A Hf-on-La substitution complexed with a La vacancy in A-type lanthanum oxide (charge +1, spin 1/2, about C1 symmetry, nucleus: O with 4 La at 2.41 to 2.68 Å, 3.61 Å from the atom with the most spin) was studied in r2SCAN on HSE06 geometries (remark: a lower, rearranged state exists), where its ¹⁷O quadrupole coupling constant equals -1.52 MHz and its spin density integrated over the atom's Voronoi cell equals 0.026 electrons.

Within DFT (r2SCAN), Ti on Al's site next to Y on Al's site in wurtzite AlN (P63mc) (charge +1) is found to have a Bader charge on a single N atom at 3.6 Å from the defect centre of -2.28 e, a Bader charge on a single Al atom at 3.8 Å from the defect centre of 2.40 e, a mean Bader charge on 2 Al atoms at 4.1 Å from the defect centre of 2.40 e, a Bader charge on a single N atom at 4.3 Å from the defect centre of -2.39 e and a mean Bader charge on 2 Al atoms at 4.4 Å from the defect centre of 2.40 e.

Within DFT-PBEsol, diffusion of Ag along the coincidence interface between Ir(111) and Ti-terminated TiN(111) (matched at 16:13 surface cells, rotated by 13.9°, TiN strained by 0.8% and 0.8%) (remark: the same calculation in r2SCAN missed its lab check; an idealized interface; metastable, as the host can rebuild around the defect) is found to have a segregation energy referenced to the solute's lowest-energy site in bulk Ir (negative values favor segregation) of -0.36 eV.

Within PBEsol on r2SCAN geometries, a Pt interstitial defect in hexagonal Ta5N6 (P63/mcm, hexagonal) (remark: not checked against measurements) is found to have a Pt defect formation energy (reference: elemental bulk Pt) of 5.47 eV.

Within r2SCAN+rVV10, the reaction B-O + H2 → B-H + H-O of one molecule with one B-O bond in borosilicate glass with four B to 15 Si (modelled as Si30B8O72) (at one 1.36 Å bond picked as typical, with the attacked B bonded to 3 O, and the leaving O to 1 B and 1 Si at an angle of 149° to the bond, at the transition state) (remark: the glass is a bond-switching model) is found to have a Bader charge on the attacked B atom of 2.36 e, a Bader charge q(O) of the leaving atom of -1.52 e, a QTAIM charge of the molecule's attacking H atom of -0.53 e and a Bader charge of the transferred hydrogen of 0.50 e.

Within transition-state theory on r2SCAN+rVV10, the reaction Si-OH + H2S → Si-SH + H2O of one molecule with one Si-OH bond in a-SiO2 with OH:Si = 1:6 (Si36O75H6 cell) (at one 1.62 Å bond picked as typical, with the attacked Si bonded to 4 O, and the leaving O to 1 H and 1 Si at an angle of 114° to the bond) (remark: not checked against measurements; the glass is a bond-switching model; the highest of 2 saddles; no tunnelling or back reaction) is found to have a log10 prefactor (s⁻¹, incl. ZPE term, 900 °C) of 11.6.

tin cluster (n = 6) on a monolayer MoSe2 support (lowest form found, unreacted with the surface) was studied in rev-vdW-DF2 (remark: the same calculation in r2SCAN+rVV10 missed its lab check), where its E_b/n relative to isolated adatoms (positive = attractive) equals 1.66 eV, its detachment energy of one atom to an isolated adatom equals 2.29 eV, its energy to split into supported clusters of 4 and 2 atoms equals 2.58 eV and its energy to split into supported clusters of 3 and 3 atoms equals 2.95 eV.

the elementary step *H2O → *OH + *H on Ru(0001) in the presence of 1.9 adsorbed MeCp per nm² (1.59 nm² cell) was studied in harmonic transition-state theory on rev-vdW-DF2 (remark: this method missed its lab check on clean surfaces' barriers; any barrier to entering the layer is left out), where its log10 of the probability of reaction per impinging gas molecule at 300 °C, provided the layer does not block it equals -2.6.

Within rev-vdW-DF2, the band of the Zr-O stretch of OH bonded to Zr (the higher in wavenumber of 2 such; one mode per cell) at the reacting site before the step Zr-O-H* + Hf(NMe2)4 → Zr-O-Hf(NMe2)3* + HNMe2 (earlier: ZrCl4 binds at O-H and loses Cl as HCl, then H2O replaces the grafted group's Cl with OH, releasing HCl (three times)) on hydroxylated α-cristobalite SiO2(101) (single silanols, 4.9 OH/nm²) (1.6 nm² cell) (remark: such values missed their lab check in r2SCAN+rVV10; less sure, as it couples to atoms that were held) is found to have a harmonic frequency ω of 689 1/cm.

Within DD-PBE0 on HSE06 geometries, a Zn-on-Ga substitution complexed with a Zn-on-Ga substitution in wurtzite gallium nitride (P63mc, hexagonal) (charge -1, spin 1/2, about Cs symmetry, nucleus: Ga with 4 N at 1.93 to 1.96 Å, 4.91 Å from the atom with the most spin, mean of 2 alike) (remark: the isotropic part lacks core polarization) is found to have an isotropic hyperfine parameter a(⁶⁹Ga) of -12.7 MHz and a ⁶⁹Ga anisotropic hyperfine parameter b (A∥ = a + 2b) of 2.87 MHz.

CH3 adsorbed on the CO-precovered (6.6 nm⁻²), Al/Co-terminated CoAl(110) surface (0.91 nm² cell) was studied in optB88-vdW//rev-vdW-DF2 (remark: the same calculation in rev-vdW-DF2 missed its lab check on clean surfaces), where its E_ad (negative = bound) equals -1.87 eV and its ΔΔE_ads vs. clean surface (positive = weaker binding) equals 0.30 eV.

A Zr atom (in C9H17N2Zr; bonded to 2 N and 5 C, and to 2 O of the surface) of the adsorbed product of the step O-H* + ZrCp(NMe2)3 → O-Zr(C5H5)(NMe2)2* + HNMe2 on hydroxylated monoclinic HfO2(-111), with 2.3 terminal OH and 2.3 bridging OH per nm² (coverage 0.76 per nm²) was studied in HSE06 ΔSCF on r2SCAN+rVV10 geometries (remark: its lab check passed, but had no case like this; its calibration, in a metal, may not carry over; the product may have lower forms; less sure for a transition metal in a compound), where its Zr 3d5/2 BE (vs. E_vac of the adsorbate-free surface, one-point calibration to experiment) equals 186.07 eV.